Simulation summary

crystal & symmetry & system & functional & remark & result \\
\hline
CH$_3$CHCH$_2$* dissociation to CH$_2$CHCH$_2$* + H* at the (111) surface of copper & - & - & harmonic transition-state theory on RPBE//rev-vdW-DF2 & the reactant is unbound in this method, so this means little & log10(k$_f$/s⁻¹) at 200 °C 0.9; log10(k$_f$/s⁻¹) at 300 °C 2.9; log10(k$_f$/s⁻¹) at 400 °C 4.3 \\
monoclinic hafnium(IV) oxide & P2$_1$/c & complex formed by a carbon-for-oxygen substitution and a sulfur-for-oxygen substitution (C$_{O}$–S$_{O}$), charge +4, at a 3-fold site of O, C1 symmetry, local vibrational mode: the 3rd highest of 3 & RPBE at r2SCAN's lattice & its lab check passed, but had no case like this; may lie within the host's longitudinal optical band & harm. freq. 832 1/cm \\
amorphous In-Ga-Zn oxide (In:Ga:Zn = 1:1:4) & - & O atom (bonded to 4 Zn; 3.06 Å from the defect) at an O vacancy holding two H (charge +2; as one H on metal and a hydroxyl; the missing O was bonded to 1 Ga and 2 Zn; nearest metals Ga at 1.8 Å, Zn at 1.9 Å, Zn at 2.9 Å, Ga at 3.3 Å and Zn at 3.4 Å) & r2SCAN & not checked against measurements; a learned potential made the glass; without the cell's charged background, about 0.2 eV higher per unit of positive charge; with the core hole its sign may differ & O 1s binding energy shift without final-state effects, relative to the O average in the defect-free film 0.63 eV; initial-state chemical shift of the O 1s XPS binding energy from the same atom's defect-free value 0.22 eV \\
Si2N2O & Cmc21 & B on Si's site next to a vacancy of N, charge -1, spin 1/2, about C1 symmetry, nucleus: Si with 1 O at 1.62 Å and 3 N at 1.73 to 1.74 Å, 2.91 Å from the atom with the most spin & HSE06 & this charge is never the stable one; the isotropic part lacks core polarization & ²⁹Si principal hyperfine coupling constant (smallest in magnitude) -33.6 MHz; ²⁹Si hyperfine parameter A$_2$ (principal values ordered by magnitude) -33.6 MHz; ²⁹Si principal hyperfine coupling constant of largest magnitude -39.2 MHz \\
(101)-oriented alpha-cristobalite SiO$_2$ with 4.9 Q3 Si-OH surface sites per nm² & - & band of the Si-O stretch of OH bonded to Si (mixed with the bend of OH bonded to Si; motion of the slab's own bonds; 4 modes per cell) at the reacting site before the step O-H* + InMe3 → O-InMe2* + CH4, 1.6 nm² supercell & PBEsol & not checked against measurements & IR intensity per cell from the dynamic dipole normal to the surface 300 km/mol \\
Al- and Ta-codoped o-HfO$_2$ (Pca2₁), Al at 6.25% and Ta at 6.25% of the cation sublattice & - & fully relaxed (zero stress), one Hf$_{28}$Al$_2$Ta$_2$O$_{64}$ SQS realization, single ferroelectric domain, Voigt axes 1 ∥ long lattice vector and 3 ∥ P counted from fluorite & r2SCAN & not checked against measurements & d33 piezoelectric coefficient -1.8 pm/V; d31 piezoelectric coefficient -8.5 pm/V; d32 piezoelectric coefficient -1.3 pm/V; d15 piezoelectric coefficient -7.3 pm/V; d24 piezoelectric coefficient 7.4 pm/V; film piezoelectric modulus d33,f under substrate clamping, along c -3.95 pm/V \\
rearranged form of amorphous Si3N4 with NH2 and NH & - & one impact of a neutral 15 eV Ar atom, incident along the normal, aimed at a point 0.1 Å from the middle of the widest gap between the top atoms, on a line that passes 1.87 Å from H 2.1 Å below the top and 0.54 Å from N 3.1 Å below the top, slab at 0 K & r2SCAN molecular dynamics & not checked against measurements; the total energy wasn't well conserved; one trajectory, not a mean; a learned potential made the glass & exit energy of the reflected Ar 2.92 eV; reflected Ar energy as a percentage of its incident energy 19.5 % \\
V_O with added N near the a-SiO$_2$/a-InGaZnO$_4$ interface & - & within non-crystalline InGaZnO$_4$, 0.7 Å from interface no. 2 & HSE06 & one site in one model; this method missed its lab check & isotropic 14N hyperfine parameter at the most spin-polarized atom in charge state +2 36.3 MHz \\
cubic BAs & F-43m & Sn on B's site, charge +1 & r2SCAN & - & on-site IFC of Sn (isotropic) 20.0 eV/Å² \\
a free-standing (001) film of 6 cation layers cut from tetragonal (P42/nmc) ZrO2 & - & indexed on a 3.6 × 3.6 × 5.2 Å cell, with 1 HCl taken up on each face per 26 Å² cell & r2SCAN+rVV10 & not checked against measurements; the film left that phase as it relaxed, and what it became depends on the search & mean cation–anion bond length in cation layer 1 (numbered from the surface, average of the two faces) 2.144 Å; mean cation–anion bond length in cation layer 2 (numbered from the surface, average of the two faces) 2.119 Å; mean cation–anion bond length in cation layer 3 (numbered from the surface, average of the two faces) 2.124 Å \\
bare Si(100), with buckled dimers (p(2×2)) & - & one impact of a neutral 15 eV Ar atom, incident along the normal, aimed at a point 0.1 Å from the highest Si atom, on a line that passes 0.10 Å from Si at the top and 1.82 Å from Si 1.4 Å below the top, slab at 0 K & PBEsol on r2SCAN geometries & not checked against measurements; one trajectory, not a mean; too near zero to tell its sign & total-energy difference, final state (relaxed slab, departed species at rest) minus initial state (undisturbed slab, free projectile) 0.03 eV \\
gas-phase reaction Al(CH3CH(CH2)CH3)2I → Al(CH3CH(CH2)CH3)(CH3)I + CH3CHCH2 & - & - & r2SCAN-D4//PBE0-D3(BJ) & not checked against measurements & ΔH$_r$(T = 298 K) 80.1 kJ/mol \\
a-InGaZnO$_4$ & - & O atom (bonded to 2 In, 1 Ga and 1 Zn at 1.88 to 2.19 Å), pristine, quenched model 2 & r2SCAN & such values missed their lab check; a learned potential made the glass & NQCC C_Q for ¹⁷O 2.47 MHz; asymmetry parameter η of the electric field gradient tensor 0.45 \\
amorphous W$_{36}$Si$_{54}$N$_{10}$ (a-W$_{36}$Si$_{54}$N$_{10}$) & - & static configuration from a melt quench & PBEsol + Kubo-Greenwood & the same calculation in r2SCAN missed its lab check on glasses; the true value may be far higher, owing to localization; such Si-rich glasses come out far too low; a learned potential made the glass & residual resistivity ρ$_0$ 281 micro-ohm cm \\
B1 magnesium monoxide & - & complex formed by a boron-for-magnesium substitution and a fluorine-for-oxygen substitution (B$_{Mg}$–F$_{O}$), charge +1, Cs symmetry, local vibrational mode: the 2nd highest of 3 & r2SCAN & its lab check passed, but had no case like this & ¹¹B→¹⁰B isotope shift of the harmonic frequency for the defect's B atom 24.0 1/cm \\
non-crystalline In–Ga–Zn oxide with [In]:[Ga]:[Zn] = 3:1:2 & - & O atom (bonded to 1 In, 1 Ga and 2 Zn at 1.94 to 2.24 Å), pristine, quenched model 1 & r2SCAN & such values missed their lab check; a learned potential made the glass & NQCC C_Q for ¹⁷O 2.91 MHz; asymmetry parameter η of the electric field gradient tensor 0.20 \\